Computed values

ScAlO₃ (Cm, No. 8)
functional: DFT (PBE)
density: 3.684 g/cm³
mean distance to the nearest neighbour: 1.889 Å
lattice constant a: 11.96 Å
lattice constant b: 3.130 Å
lattice constant c: 5.800 Å
β of the conventional cell: 95.03 °
experiment: ScAlO3 (perovskite, Pnma): density 4.28 g/cm³

TiGeC₂ (P6₃mc, No. 186)
functional: DFT-LDA
density: 4.913 g/cm³
mean distance to the nearest neighbour: 1.985 Å
lattice constant a: 3.235 Å
lattice constant c: 10.78 Å
mean distance from the Ge site to its 4 nearest neighbours: 1.977 Å

RuCuGa₆ (P-6m2, No. 187)
functional: DFT (PBEsol)
density: 7.737 g/cm³
mean distance to the nearest neighbour: 2.510 Å
lattice constant a: 4.324 Å
lattice constant c: 7.728 Å
mean distance from the Ru site to its 11 nearest neighbours: 2.688 Å

MnGeTe2 (Pmmm)
functional: DFT (PBEsol)
density: 6.589 g/cm³
mean distance to the nearest neighbour: 2.877 Å
lattice constant a: 4.088 Å
lattice constant b: 4.101 Å
lattice constant c: 5.755 Å
mean distance from the Te site to its 6 nearest neighbours: 2.889 Å

Lu₃InN₄ (C2/m, No. 12), ordered, space group C2/m, 46% unlike pairs
functional: DFT (PBEsol)
density: 11.12 g/cm³
mean distance to the nearest neighbour: 2.331 Å
lattice constant a: 11.54 Å
lattice constant b: 6.626 Å
lattice constant c: 5.768 Å
β of the conventional cell: 109.5 °

Ba₃HfZrSnO₉ (Amm2, No. 38)
functional: DFT (PBE)
density: 7.020 g/cm³
mean distance to the nearest neighbour: 2.269 Å
lattice constant a: 4.220 Å
lattice constant b: 5.941 Å
lattice constant c: 17.82 Å
mean distance from the Hf site to its 6 nearest neighbours: 2.098 Å

Ga₃AlPAs₃ (Pm, No. 6)
functional: DFT (PBEsol)
density: 4.626 g/cm³
mean distance to the nearest neighbour: 2.408 Å
lattice constant a: 5.607 Å
lattice constant b: 3.967 Å
lattice constant c: 7.938 Å
β of the conventional cell: 90.03 °

SnCdTe₂ (R-3m, No. 166)
functional: DFT (PBEsol)
density: 6.978 g/cm³
mean distance to the nearest neighbour: 3.045 Å
lattice constant a: 4.364 Å
lattice constant c: 21.05 Å
mean distance from the Cd site to its 6 nearest neighbours: 3.019 Å

MoWSSe3 (P3m1)
functional: rev-vdW-DF2
density: 7.640 g/cm³
mean distance to the nearest neighbour: 2.502 Å
lattice constant a: 3.269 Å
lattice constant c: 12.89 Å
mean distance from the Mo site to its 6 nearest neighbours: 2.483 Å

In₂NbSbO₈ (Cm, No. 8)
functional: r2SCAN meta-GGA
density: 5.573 g/cm³
mean distance to the nearest neighbour: 1.955 Å
lattice constant a: 13.15 Å
lattice constant b: 3.919 Å
lattice constant c: 6.917 Å
β of the conventional cell: 106.9 °

A15 V3As (Pm-3n), +0.5% biaxial strain in the (110) plane
functional: DFT (PBEsol)
density: 7.354 g/cm³
mean distance to the nearest neighbour: 2.406 Å
shortest distance from As to its first shell of neighbours: 2.609 Å
longest distance from As to its first shell of neighbours: 2.624 Å
strain normal to the (110) plane: -0.394 %

cubic AlLaO₃
functional: r2SCAN meta-GGA
density: 6.539 g/cm³
mean distance to the nearest neighbour: 2.050 Å
lattice constant a: 3.787 Å
mean distance from the La site to its 12 nearest neighbours: 2.678 Å
experiment: a = 3.79 Å (perovskite, cubic perovskite cell); AlLaO3 (perovskite, R-3c): density 6.532 g/cm³ (from unit-cell volume)

rock-salt InN
functional: PBE+D3(BJ)
density: 8.400 g/cm³
mean distance to the nearest neighbour: 2.335 Å
lattice constant a: 4.670 Å
shortest distance from In to another atom: 2.335 Å
experiment: InN (P63mc): density 6.88 g/cm³

NaScTe₂ (I4/mcm, No. 140)
functional: DFT (PBEsol)
density: 4.505 g/cm³
mean distance to the nearest neighbour: 2.969 Å
lattice constant a: 8.050 Å
lattice constant c: 7.353 Å
mean distance from the Sc site to its 4 nearest neighbours: 2.803 Å

Ru₅Rh₃ (Im-3m, No. 229)
functional: DFT (PBEsol)
density: 12.23 g/cm³
mean distance to the nearest neighbour: 2.618 Å
lattice constant a: 6.046 Å
mean distance from the Rh site to its 8 nearest neighbours: 2.618 Å

Ge2InTaO6 (P4/mmm)
functional: DFT (PBE)
density: 6.584 g/cm³
mean distance to the nearest neighbour: 2.133 Å
lattice constant a: 4.058 Å
lattice constant c: 8.224 Å
mean distance from the Ge site to its 12 nearest neighbours: 2.902 Å

SnPb₂CGe₂ (I-4m2, No. 119)
functional: r2SCAN meta-GGA
density: 7.272 g/cm³
mean distance to the nearest neighbour: 2.520 Å
lattice constant a: 4.183 Å
lattice constant c: 18.02 Å
mean distance from the Pb site to its 2 nearest neighbours: 2.422 Å

TaSbS₅ (Cmcm, No. 63)
functional: DFT (PBEsol)
density: 3.209 g/cm³
mean distance to the nearest neighbour: 2.354 Å
lattice constant a: 8.880 Å
lattice constant b: 11.40 Å
lattice constant c: 9.463 Å
mean distance from the S site to its 2 nearest neighbours: 2.433 Å

Sc₃Ga₂AlN₆ (P3m1, No. 156)
functional: DFT (PBE)
density: 4.099 g/cm³
mean distance to the nearest neighbour: 1.996 Å
lattice constant a: 3.359 Å
lattice constant c: 15.98 Å
mean distance from the Ga site to its 4 nearest neighbours: 2.010 Å

CrGa₄ (Immm, No. 71)
functional: DFT (PBE)
remark: not the ground state
density: 5.868 g/cm³
mean distance to the nearest neighbour: 2.516 Å
lattice constant a: 4.421 Å
lattice constant b: 5.856 Å
lattice constant c: 7.233 Å
mean distance from the Cr site to its 12 nearest neighbours: 2.898 Å

Hg₃STe₂ (P-3m1, No. 164)
functional: DFT (PBEsol)
density: 9.919 g/cm³
mean distance to the nearest neighbour: 2.880 Å
lattice constant a: 4.115 Å
lattice constant c: 10.15 Å
mean distance from the Hg site to its 6 nearest neighbours: 2.919 Å

ZrSiO4 (Pmn21)
functional: DFT (PBEsol)
density: 4.944 g/cm³
mean distance to the nearest neighbour: 1.863 Å
lattice constant a: 2.998 Å
lattice constant b: 9.199 Å
lattice constant c: 4.464 Å
mean distance from the Zr site to its 6 nearest neighbours: 2.067 Å
experiment: ZrSiO4 (zircon, I41/amd): density 4.7 g/cm³ (mineral)

MgZn₂O₃ (P6₃mc, No. 186)
functional: DFT (PBE)
density: 4.575 g/cm³
mean distance to the nearest neighbour: 1.996 Å
lattice constant a: 3.291 Å
lattice constant c: 15.71 Å

Sn3SiGe4 (P-43m), +1.2% biaxial strain in the (001) plane
functional: DFT (PBEsol)
density: 5.215 g/cm³
mean distance to the nearest neighbour: 2.529 Å
shortest distance from Si to its first shell of neighbours: 2.461 Å
longest distance from Si to its first shell of neighbours: 2.461 Å
strain normal to the (001) plane: -1.070 %